Calculated properties

## hexagonal La2O3 (space group P-3m1), Hf on La's site next to Hf on La's site, charge +1, spin 1/2, about C1 symmetry, nucleus: La with 7 O at 2.38 to 2.73 Å, 3.99 Å from the atom with the most spin
hybrid DFT (HSE06) results
remark: this charge is never the stable one
Voronoi spin population of the atom: 0.006 electrons
d-orbital spin population in the atom's PAW sphere: 0.003 electrons
f-orbital spin population in the atom's PAW sphere: 0.001 electrons

## ZnO (zinc oxide), Si_Zn-Mg_Zn associate, charge +2, Cs symmetry, local vibrational mode: the 3rd highest of 9 found about its light atoms
DFT (r2SCAN) results
remark: its lab check passed, but had no case like this; further local modes may be missing
harmonic wavenumber: 825 cm⁻¹
harmonic wavenumber for ²⁸Si → ³⁰Si isotopic substitution at the Si atom of the defect: 813 cm⁻¹
harmonic vibrational frequency with ¹⁸O substituted for ¹⁶O at an O site 1.67 Å from the defect Si atom: 812 cm⁻¹

## dried a-SiO2 slab with a free OH coverage of 1.4 nm⁻² and strained Si exposed at the surface, surface O atom (bonded to 2 Si, and to Mg of the adsorbate; 0.5 Å below the adsorbate-free surface's top heavy atom) beside intact adsorbed MgCp2, 0.69 nm⁻² coverage
r2SCAN ΔSCF on r2SCAN+rVV10 geometries results
remark: its lab check passed, but had no case like this; one small patch, and a learned potential made the glass; the surface is metastable, as it has a lower form; partly dissociated, with a bond stretched by over 18%; at best metastable, as a reacted form is lower
O 1s core-level binding energy (CLBE, from the surface's pre-adsorption vacuum level, aligned to one measured peak): 537.30 eV
O 1s chemical shift referenced to the substrate's own O 1s line: -0.87 eV
initial-state component of the O 1s binding energy shift with respect to the substrate line: -0.23 eV
final-state component of the O 1s CLS (referenced to the substrate line): -0.64 eV

## reaction HCl* → Cl* + H* on Si-terminated IrSi(011) (axes b < a < c) precovered with 5.1 OH per nm², surface cell area 1.57 nm²
optB88-vdW//rev-vdW-DF2 results
remark: the same calculation in rev-vdW-DF2 missed its lab check on clean surfaces' barriers; any barrier to entering the layer is left out
transition-state energy referenced to the vapour-phase reactant: -0.34 eV

## amorphous InGaO_x (In/Ga = 1/2), O atom (bonded to 2 In and 1 Ga; 3.43 Å from the defect) at interstitial H (charge -1; as a hydroxyl; nearest metals Ga at 2.3 Å, Ga at 2.4 Å, Ga at 2.6 Å, Ga at 3.0 Å and In at 3.3 Å)
DFT (r2SCAN) results
remark: not checked against measurements; a learned potential made the glass; metals trap two of the electrons, and in HSE06 such forms are almost never as stable as charge +1; without the cell's charged background, about 0.2 eV higher per unit of positive charge; with the core hole its sign may differ
O 1s binding energy shift in the initial-state approximation, relative to the O mean in the pristine film: -0.59 eV
initial-state oxygen 1s core-electron binding energy minus that of the same atom without the defect: -0.34 eV

## F on Se's site in free-standing monolayer WSe2 (2H) under 2% biaxial compression
hybrid DFT (HSE06) results
most positive stable charge state: 1 e
lowest stable charge state: -1 e

## InMe3 adsorbed on fluorinated α-Al2O3(0001), with 5.1 terminal F and 5.1 bridging F per nm², coverage 0.73 per nm², reacted: split into InC2H6 (on F) and CH3 (on Al), 1 In-C bond opened
rev-vdW-DF2//r2SCAN+rVV10 results
remark: not checked against measurements; other products may be lower
reactive adsorption energy from the gas (negative if exothermic): -1.94 eV

## rock-salt BaO supercell with 4 of its 16 Ba atoms replaced by Ca, single SQS realization, relaxed to zero stress then held at constant strain, P1 symmetry, a ≤ b ≤ c in the pseudocubic frame, monodomain state at 0 K
DFT (LDA) results
remark: not checked against measurements; the cell is polar, so this may be a frozen ferroelectric's response
large-signal ε_r (E ∥ a, ±1 MV/cm): 47.3
induced dipole moment per unit volume along a at 1 MV/cm (stiffer bias polarity): 3.81 μC/cm²
dielectric energy density under 1 MV/cm applied in the less polarizable sense along a: 1.82 J/cm³
polarization change ΔP along a under 1 MV/cm applied in the dielectrically softer sense: 4.39 μC/cm²
stored energy density ∫E dP from 0 to 1 MV/cm along a, in the softer sense: 2.20 J/cm³

## V_O defect in amorphous Ga-Zn oxide, Ga/Zn = 2/1, simulation cell of 168 atoms, sample ID 2
HISS + transition-state theory with r2SCAN prefactors results
remark: a learned potential made the glass; not checked against measurements
Arrhenius pre-exponential of the diffusivity as log10(D_0 in cm²/s), q = +2, T = 100–400 °C: -0.2

## Ti2CN (space group I4_1/amd, no. 141), Ta_i, atomically ordered alloy
DFT (r2SCAN) results
remark: not checked against measurements; it pushes an atom of Ti off its site
dissolution energy of Ta, referenced to bulk Ta: 9.11 eV

## amorphous InZnO_x (In/Zn = 1/3), O atom (neighbours Zn at 1.93 Å (which has 4 O), Zn at 1.98 Å (4 O), Zn at 2.03 Å (4 O), In at 2.25 Å (5 O)), non-defective cell, melt-quench realization 7
HSE06 ΔSCF on r2SCAN geometries results
remark: not checked against measurements; a learned potential made the glass
O 1s chemical shift in binding energy, referenced to the average of all O sites in the defect-free film: 0.45 eV

## Ti5Si3 (pentatitanium trisilicide) (space group P6_3/mcm, no. 193), interstitial B diffusion, along [001], the fastest diffusion direction
RPBE + harmonic transition-state theory on rescaled r2SCAN geometries and vibrations results
remark: not checked against measurements
base-10 logarithm of the diffusivity D (m²/s) at 100 °C: -42.4
base-10 logarithm of the diffusivity D (m²/s) at 400 °C: -26.0
base-10 logarithm of the diffusivity D (m²/s) at 800 °C: -18.3
diffusion activation energy Q (from the slope of the Arrhenius plot at 400 °C): 2.73 eV
base-10 logarithm of the Arrhenius prefactor for diffusion in m²/s at 400 °C: -5.5

## monoclinic zirconia (space group P2_1/c, no. 14), Ni_Zr, M_tot = 2 μ_B at q = 0, M_tot = 1 μ_B at q = -1
DD-r2SCAN + one-dimensional multiphonon theory with HSE06 coupling results
remark: the same atoms are lower as another defect; the host also self-traps holes; from an extrapolated curve; near or past the s-wave limit, so it only shows fast capture; such values missed their lab check badly, and real capture can be far faster
hole capture cross section by direct multiphonon emission at 300 K for the defect in charge state -1: 3.4e-13 cm²

## amorphous In-Ga-Zn oxide (In:Ga:Zn = 1:4:1), O atom (bonded to 3 Ga; 3.82 Å from the defect) at an O vacancy (charge 0; the missing O was bonded to 1 In and 2 Ga; nearest metals Ga at 1.3 Å, In at 1.9 Å, Ga at 2.0 Å, Zn at 3.3 Å and Ga at 3.4 Å)
DFT (r2SCAN) results
remark: such values missed their lab check; a learned potential made the glass
NQCC C_Q for ¹⁷O: 4.77 MHz
asymmetry η_Q of the quadrupole coupling tensor: 0.65

## ordered Hf0.5Zr0.5O2 (space group Pc, no. 7), N_O-Al_Hf associate, polar orthorhombic phase, Hf and Zr in alternate (001) planes, charge -1, spin 1/2, on the O site with 2 Hf and 1 Zr at a mean 2.11 Å, about C1 symmetry, nucleus: Zr with 6 O at 2.01 to 2.34 Å and 1 N at 2.25 Å, 2.25 Å from the atom with the most spin
r2SCAN on HSE06 geometries results
remark: this charge is never the stable one; the isotropic part is numerically unsure by about 3 MHz; the isotropic part lacks core polarization; in a test radical the isotropic part was over 25% off the all-electron value
a_iso(⁹¹Zr): 9.41 MHz

## Si at the Σ13 (431)[-111] STGB in fcc Cu, A = 0.98 nm² per solute
DFT (r2SCAN) results
remark: only its sign was checked against measurements
solute-induced change in the work of separation per solute atom in the Rice-Wang model, lowest-energy site on either fracture surface (negative = embrittling): -0.12 eV
change in work of separation per area, solute in the most favourable surface site on either side of the fracture: -0.02 J/m²